Simulation summary

| compound | space group | case | measured | method | remark | result |
|---|---|---|---|---|---|---|
| monoclinic TaPd$_{5}$ | No. 12 | - | - | PBEsol | - | formation enthalpy -0.42 eV/atom |
| trigonal Pt$_{9}$CdIn$_{2}$ | No. 164 | - | - | HISS | - | computed VBM–CBM gap 0.00 eV |
| monoclinic Pd$_{2}$Cu$_{3}$ | No. 12 | - | - | r2SCAN+rVV10 | - | formation enthalpy -0.11 eV/atom |
| orthorhombic germanium dioxide (GeO$_{2}$) | No. 72 | - | GeO2 (phase not stated): static permittivity 7.44 (in the basal plane, 298 K, infrared) | PBEsol | - | static relative permittivity 6.6 |
| tetragonal LaSc$_{2}$Cu | No. 99 | in the unit cell of LaY$_{2}$Cu | - | r2SCAN | - | density of electronic states g(E) within roughly 0.2 eV on either side of the Fermi level 1.711 states/eV per atom; mean carrier speed at the Fermi energy 1.686 10⁵ m/s |
| hexagonal MgMoN$_{2}$ | No. 194 | - | - | r2SCAN | - | wavenumber of the lowest-lying optical phonon at the Brillouin zone centre (negative if imaginary) 123.4 1/cm |
| AlIn5P6 | P-31m | - | - | WC | doubtful: it includes the strain energy of another functional's geometry | enthalpy of mixing ΔH$_{mix}$ from the P63/mmc end members AlP and InP 28.70 meV per atom |
| tetragonal IrCuZn$_{4}$ | No. 123 | - | - | PET-OMAD-S (machine-learned potential) | - | formation enthalpy 0.10 eV/atom |
| tetragonal Y$_{3}$AgGa$_{2}$ | No. 123 | in the unit cell of Sc$_{3}$AgGa$_{2}$ | - | r2SCAN | - | wavenumber of the lowest-lying optical phonon at the Brillouin zone centre (negative if imaginary) 97.67 1/cm |
| orthorhombic In$_{3}$Ga$_{2}$P$_{4}$As | No. 44 | -1.5% isotropic strain within the (001) plane | - | HSE06 | - | average volume per atom 23.6 Å³ per atom |
| tetragonal AgCuCdSiTe$_{4}$ | No. 82 | -1% isotropic strain within the (110) plane | - | r2SCAN | - | computed E$_{g}$ (direct) 0.599 eV |
| In6PSb5 | C222 | +2.25% shear strain between [100] and [010] | - | Hartree-Fock | - | strain energy per atom 2.566 meV per atom; shear stress 1.016 GPa |
| tetragonal Rb$_{2}$Ca$_{2}$SbBi | No. 99 | +3% strain along [100], no Poisson relaxation | - | LDA | - | strain energy per atom 4.052 meV per atom; uniaxial stress σ (positive in tension) 1.173 GPa |
| monoclinic Pd$_{10}$ZnAg | No. 12 | - | - | HSE06 | - | formation enthalpy -0.18 eV/atom |
| rhombohedral RbInC$_{2}$O$_{6}$ | No. 148 | - | - | LDA | - | computed E$_{g}$ (direct) 4.126 eV |
| orthorhombic Ga$_{5}$P$_{4}$As | No. 44 | - | - | r2SCAN | - | wavenumber of the lowest-lying optical phonon at the Brillouin zone centre (negative if imaginary) 77.88 1/cm; average κ$_{L}$ at room temperature 48.27 W/mK; mean κ$_{lat}$ of the monoisotopic crystal at room temperature 50.31 W/mK |
| CoPt3 | Pm-3m | - | - | PBEsol+DMFT | - | highest long-lived on-site d-electron moment in the paramagnetic (PM) phase 1.767 Bohr magnetons; largest instantaneous d-shell magnetic moment 1.988 Bohr magnetons |
| monoclinic PtSSe | No. 12 | +1.2% isotropic strain within the (100) plane | - | vdW-DF-cx | - | average volume per atom 21.4 Å³ per atom |
| TaFePtPd | I-4m2 | +2% biaxial strain in the (001) plane | - | r2SCAN | - | density of electronic states g(E) within roughly 0.2 eV on either side of the Fermi level 0.778 states/eV per atom; mean carrier speed at the Fermi energy 2.797 10⁵ m/s; spin polarization P close to the Fermi level -49.72 %; maximum spin magnetic moment on a single atom 2.649 Bohr magnetons; strain energy per atom 10.85 meV per atom; mean biaxial stress (tension positive) 5.228 GPa |
| trigonal Ca$_{2}$CdO$_{3}$ | No. 164 | - | - | PET-MAD-S 1.6 (machine-learned potential) | - | average κ$_{L}$ at room temperature 7.066 W/mK; κ$_{L}$ perpendicular to c at room temperature 7.971 W/mK; c-axis lattice thermal conductivity at room temperature 5.254 W/mK; mean κ$_{lat}$ of the monoisotopic crystal at room temperature 7.175 W/mK |
| rhombohedral In$_{3}$B$_{2}$As$_{4}$Sb | No. 160 | in the unit cell of Ga$_{3}$B$_{2}$As$_{4}$Sb | - | HSE06 | - | density of electronic states g(E) within roughly 0.2 eV on either side of the Fermi level 0.077 states/eV per atom |
| W2Cr3Si | Amm2 | - | - | PBEsol | - | wavenumber of the lowest-lying optical phonon at the Brillouin zone centre (negative if imaginary) 148.8 1/cm |
| SiSn | P-6m2 | at 2 GPa | - | r2SCAN | without LO-TO splitting | highest Γ-point phonon frequency 458 1/cm |
| trigonal SrAg$_{2}$Te$_{2}$ | No. 164 | - | - | optB88-vdW | - | average volume per atom 29.8 Å³ per atom |
| tetragonal Cu$_{3}$Al | No. 123 | - | - | vdW-DF3-opt2 | - | computed VBM–CBM gap 0.00 eV |
| YZn2Ga2 | I4/mmm | at 3 GPa | - | SevenNet-l3i5 (machine-learned potential) | without LO-TO splitting | highest Γ-point phonon frequency 253 1/cm |
| tetragonal IrPtAl$_{2}$ | No. 123 | - | - | optB88-vdW | without LO-TO splitting | highest Γ-point phonon frequency 313 1/cm |
| tetragonal Sr$_{2}$Rh$_{2}$GeSi | No. 99 | - | - | PET-OMat-S (machine-learned potential) | - | Voigt–Reuss–Hill shear modulus 37.12 GPa; polycrystalline Young's modulus (Hill) 90.60 GPa; C$_{11}$ 120.1 GPa; C$_{12}$ 37.09 GPa; C$_{13}$ 31.93 GPa; C$_{33}$ 65.96 GPa |
| rhombohedral Cs$_{3}$PS$_{3}$ | No. 160 | +1.5% [1-100] uniaxial strain | - | BLYP | doubtful: it relaxed to a cell whose proportions differ from the given one's by over 8% | strain energy per atom 0.027 meV per atom; uniaxial stress σ (positive in tension) 0.053 GPa |
| cubic magnesium germanide | - | - | smallest direct gap 1.64 eV (antifluorite, E0 transition at k = 0, tentative assignment, electroreflectance) | HSE06 | - | computed E$_{g}$ (direct) 1.826 eV |
| monoclinic MgPb$_{3}$S$_{4}$ | No. 12 | - | - | PBEsol | - | directionally averaged hole effective mass (harmonic mean) 0.218 m_e; Voigt–Reuss–Hill shear modulus 31.19 GPa; polycrystalline Young's modulus (Hill) 79.56 GPa; ν$_{VRH}$ 0.276; longitudinal sound speed in the polycrystalline material 3.853 km/s |
| monoclinic InGa$_{2}$P$_{2}$Sb | No. 8 | - | - | PBEsol | - | computed VBM–CBM gap 0.00 eV |